Crystal; Symmetry; System; Method; Remark; Result
InSbS2; P4/mmm; -; MACE-MPA-0 (machine-learned potential); -; bulk elastic modulus 57 GPa
AlIn5Sb6 (aluminum indium antimonide); P31m; -; PET-MAD-S 1.6 (machine-learned potential); -; ΔHf -0.23 eV atom⁻¹
C26H17I2NO4; P-1; -; SevenNet-l3i5+D3(BJ) (machine-learned potential); -; lowest zone-center optical phonon frequency (negative if imaginary) 20.39 1/cm
Cu4GeTe5; R-3m; on the lattice of Sn4GeTe5; r2SCAN meta-GGA; -; "mean nearest-neighbor separation 2.729 angstrom; average of the 6 shortest interatomic distances from the Cu site 2.761 angstrom"
VCu3; Pm-3m; -; WC; -; ΔHf 0.25 eV atom⁻¹
Ca2MnO3 (calcium manganese oxide); Immm; ε_[010] = +3.6%, uniaxial; OFR2; -; magnetization M 0.00 μB/atom
Sr3MgFe2O9 (strontium magnesium iron oxide); P-3m1; -4.5% biaxial (0001) strain at constant perpendicular cell length; LAK; -; "directional harmonic mean hole mass ⟨1/mh*⟩⁻¹ 1.162 m0; largest local magnetic moment (spin contribution) 2.508 μ_B"
PbI2; -; sheet, +0.5% biaxial strain in its plane; GGA-PBEsol; -; calculated minimum vertical band gap 2.802 eV
TiPt6Ge6 (titanium platinum germanide); P6/mmm; -; r2SCAN+rVV10; doubtful: it includes the strain energy of another functional's geometry; ΔHf -0.18 eV atom⁻¹
Ag8CuSn3 intermetallic; P3m1; at 1 gigapascals; HSE06+D3(BJ); -; calculated bandgap energy 0.00 eV
Au2AlAsSe4; I-4; -; r2SCAN meta-GGA; -; ΔHf -0.18 eV atom⁻¹
Pd2Co3In2 intermetallic; C2/m; -; GGA-PBEsol; -; magnetization M 0.66 μB/atom
C3H6S; P21/c; at 3 gigapascals; HSE06+D3(BJ); -; "calculated minimum vertical band gap 2.774 eV; directional harmonic mean hole mass ⟨1/mh*⟩⁻¹ 2.205 m0"
Ba2LaRuO6 (barium lanthanum ruthenium oxide); R-3; ε_[0001] = +3%, uniaxial; MACE-MPA-0+D3(BJ) (machine-learned potential); -; "strain energy 4.061 meV/atom; uniaxial stress (tension positive) 2.542 GPa"
SiIBr2; C2/m; on the lattice of GeIBr2; CAM-B3LYP; -; calculated minimum vertical band gap 7.558 eV
Ti4AuC2As; P-6m2; -; PET-OMat-S (machine-learned potential); -; "elastic stiffness coefficient c44 71.57 GPa; VRH Poisson's ratio 0.310; longitudinal sound speed in the polycrystalline material 5.799 km/s; isotropic aggregate VS 3.042 km/s; Debye temperature from elastic constants 423.4 K"
Ta2Sn2S7Se; P3m1; -; rVV10; without LO-TO splitting; maximum zone-center phonon frequency (no LO-TO splitting) 355 1/cm
Mo2InC; R3m; -; PET-OMAD-S (machine-learned potential); -; ΔHf -0.06 eV atom⁻¹
Al5N3PAs; C222; -; HSE06 hybrid DFT; -; ΔHf -0.91 eV atom⁻¹
Sc4Bi3Se; Cmmm; Immm order with 42% unlike pairs; GGA-PBEsol; -; volume 24.6 Å3/atom
RuNi5Cu2 intermetallic; P-6m2; -; r2SCAN meta-GGA; -; "near-Fermi-level density of states (DOS, window half-width ≈ 0.2 eV) 1.218 states/eV per atom; spin polarisation of the electronic states near the Fermi level -64.60 %; largest local magnetic moment (spin contribution) 0.776 μ_B"
FePd5Sb (iron palladium antimonide); P4/mmm; uniaxial [110] strain of -2.25%, laterally clamped; r2SCAN meta-GGA; -; "near-Fermi-level density of states (DOS, window half-width ≈ 0.4 eV) 0.376 states/eV per atom; largest local magnetic moment (spin contribution) 3.551 μ_B"
Nb3V5Ag intermetallic; Imm2; -; r2SCAN meta-GGA; -; "mass per unit volume 7.673 g/cc; mean nearest-neighbor separation 2.618 angstrom; unit cell dimension a 3.184 angstrom; lattice parameter b 9.140 angstrom; cell length c 9.539 angstrom; average of the 14 shortest interatomic distances from the Ag site 2.957 angstrom"
K2NiPbO4 (potassium nickel lead oxide); P2/m; -; r2SCAN meta-GGA; doubtful; directional harmonic mean hole mass ⟨1/mh*⟩⁻¹ 1.560 m0
TlInF6; R-3; -; SevenNet-0 (machine-learned potential); -; ΔHf -2.12 eV atom⁻¹
GaBP2; P3m1; biaxially strained by -1.6% in the (11-20) plane; GGA-PBEsol; -; calculated bandgap energy 0.00 eV
MoPt3 intermetallic; R-3m; -; r2SCAN meta-GGA; -; bulk elastic modulus 270 GPa
Hg3S2Te; Imm2; -; r2SCAN meta-GGA; -; volume 29.0 Å3/atom
BaSrNiSbO6; F-43m; biaxially strained by +1% in the (001) plane; GGA-PBEsol; -; volume 12.5 Å3/atom
RaCrS2; P4/nmm; spins ferromagnetic; HSE06 hybrid DFT; -; magnetization M 1.00 μB/atom
Hg4PbSe2Te3; R3m; -; GGA-PBEsol; -; ΔHf -0.16 eV atom⁻¹
ZrPtNi3Pd intermetallic; Cm; Cm ordering, 33% unlike pairs; EAM (force field); -; configurational energy (R3m ordering taken as zero) -10.84 meV/atom